compound & space group & functional & Morel–Anderson pseudopotential for 25 meV phonons \\
\hline
ScTe & P4/nmm & a calculation of the electrons' pair interaction (RPA screening on LDA's bands, with Morel-Anderson retardation) & 0.11 \\
rock-salt TiN & Fm$\bar{3}$m & a calculation of the electrons' pair interaction (RPA screening on LDA's bands, with Morel-Anderson retardation) & 0.10 \\